First-principles data

Q: What does r²SCAN give for Sr2AgZnN (P21/m)?
A: The reflectivity (450 nm) is 32 %, the reflectivity (550 nm) is 33 %, the reflectivity (633 nm) is 36 % and the reflectivity (650 nm) is 40 %.

Task: estimate the r²SCAN result for CaHf2Ir3 (P4/mmm).
Answer: reflectivity (450 nm) 35 %, reflectivity (550 nm) 47 %, reflectivity (633 nm) 57 % and reflectivity (650 nm) 59 %

Q: What does r²SCAN give for La3AuIn3Ge2 (P-62m)?
A: The reflectivity (450 nm) is 58 %, the reflectivity (550 nm) is 56 %, the reflectivity (633 nm) is 54 % and the reflectivity (650 nm) is 55 %.

Task: estimate the r2SCAN+rVV10 result for Y5Sb4Te (Immm).
Answer: reflectivity (450 nm) 37 %, reflectivity (550 nm) 39 %, reflectivity (633 nm) 37 % and reflectivity (650 nm) 37 %

Q: What does r²SCAN give for SrCaRh4 (F-43m)?
A: The reflectivity (450 nm) is 57 %, the reflectivity (550 nm) is 71 %, the reflectivity (633 nm) is 70 % and the reflectivity (650 nm) is 71 %.

Q: What does r2SCAN+rVV10 give for La2Se5 (Cmcm)?
A: The reflectivity (450 nm) is 19 %, the reflectivity (550 nm) is 56 %, the reflectivity (633 nm) is 64 % and the reflectivity (650 nm) is 65 %.

Q: What does r2SCAN+rVV10 give for PtV2S6 (C2/m)?
A: The reflectivity (450 nm) is 40 %, the reflectivity (550 nm) is 37 %, the reflectivity (633 nm) is 38 % and the reflectivity (650 nm) is 38 %.

Task: estimate the r²SCAN result for TaNb2C2 (R-3m).
Answer: reflectivity (450 nm) 49 %, reflectivity (550 nm) 54 %, reflectivity (633 nm) 55 % and reflectivity (650 nm) 55 %

Q: What does r²SCAN give for ZrCoIrGa (F-43m)?
A: The reflectivity (450 nm) is 47 %, the reflectivity (550 nm) is 44 %, the reflectivity (633 nm) is 42 % and the reflectivity (650 nm) is 42 %.

Q: What does r²SCAN give for Ca2Rh3Al9 (Cmcm)?
A: The reflectivity (450 nm) is 50 %, the reflectivity (550 nm) is 42 %, the reflectivity (633 nm) is 38 % and the reflectivity (650 nm) is 37 %.

Q: What does r²SCAN give for MgRh4CuGa2 (P4/mmm)?
A: The reflectivity (450 nm) is 51 %, the reflectivity (550 nm) is 51 %, the reflectivity (633 nm) is 51 % and the reflectivity (650 nm) is 52 %.

Q: What does r²SCAN give for Pd4Cu3In (I4/mmm)?
A: The reflectivity (450 nm) is 55 %, the reflectivity (550 nm) is 60 %, the reflectivity (633 nm) is 63 % and the reflectivity (650 nm) is 63 %.

Task: estimate the r²SCAN result for MgCuAu14 (P4/mmm).
Answer: reflectivity (450 nm) 42 %, reflectivity (550 nm) 60 %, reflectivity (633 nm) 84 % and reflectivity (650 nm) 87 %

Task: estimate the r²SCAN result for Cu7Se2S2 (Cmmm).
Answer: reflectivity (450 nm) 30 %, reflectivity (550 nm) 30 %, reflectivity (633 nm) 27 % and reflectivity (650 nm) 26 %

Q: What does r²SCAN give for Ca2Pd4GeP3 (P-4m2)?
A: The reflectivity (450 nm) is 36 %, the reflectivity (550 nm) is 58 %, the reflectivity (633 nm) is 64 % and the reflectivity (650 nm) is 65 %.

Q: What does r²SCAN give for NiIn2 (Fm-3m)?
A: The reflectivity (450 nm) is 68 %, the reflectivity (550 nm) is 49 %, the reflectivity (633 nm) is 48 % and the reflectivity (650 nm) is 50 %.

Task: estimate the r²SCAN result for ZrNiGa5 (P4/mmm).
Answer: reflectivity (450 nm) 54 %, reflectivity (550 nm) 53 %, reflectivity (633 nm) 59 % and reflectivity (650 nm) 59 %

Q: What does r2SCAN+rVV10 give for In3Se2 (Fdd2)?
A: The reflectivity (450 nm) is 51 %, the reflectivity (550 nm) is 52 %, the reflectivity (633 nm) is 56 % and the reflectivity (650 nm) is 55 %.

Q: What does r²SCAN give for TiFeNiPt (Pmmm)?
A: The reflectivity (450 nm) is 61 %, the reflectivity (550 nm) is 67 %, the reflectivity (633 nm) is 66 % and the reflectivity (650 nm) is 66 %.

Q: What does r²SCAN give for HfPtAu2 (Pmmn)?
A: The reflectivity (450 nm) is 49 %, the reflectivity (550 nm) is 47 %, the reflectivity (633 nm) is 44 % and the reflectivity (650 nm) is 44 %.

Task: estimate the r²SCAN result for TiPdAg (P4/nmm).
Answer: reflectivity (450 nm) 61 %, reflectivity (550 nm) 66 %, reflectivity (633 nm) 62 % and reflectivity (650 nm) 62 %

Q: What does r²SCAN give for Ru2TiIn (P4/mmm)?
A: The reflectivity (450 nm) is 55 %, the reflectivity (550 nm) is 55 %, the reflectivity (633 nm) is 52 % and the reflectivity (650 nm) is 51 %.

Task: estimate the r²SCAN result for MnFe3Al4 (P4/mmm).
Answer: reflectivity (450 nm) 49 %, reflectivity (550 nm) 49 %, reflectivity (633 nm) 53 % and reflectivity (650 nm) 54 %

Task: estimate the r²SCAN result for AcFeCoB2 (I-4m2).
Answer: reflectivity (450 nm) 39 %, reflectivity (550 nm) 43 %, reflectivity (633 nm) 48 % and reflectivity (650 nm) 49 %